Simulation summary

optB88-vdW//rev-vdW-DF2 gives SiH2I2(a) → SiHI2(a) + H(a) on Si-terminated t-WSi2(112) predosed to a coverage of 5.6 I atoms/nm² (slab area 1.24 × 10⁻¹⁴ cm² per cell) (remark: the same calculation in rev-vdW-DF2 missed its lab check on clean surfaces' barriers; the surface itself rearranges; the layer rearranges into a higher form than its reference, and a lower one may exist; the layer has a lower arrangement that the search missed; the barrier may be too high, as the path starts above the reactants' lowest state; may include a further rebuilding of the surface; a lower path, on which other bonds change too, may exist) a reverse activation energy relative to the separately adsorbed products of 2.00 eV.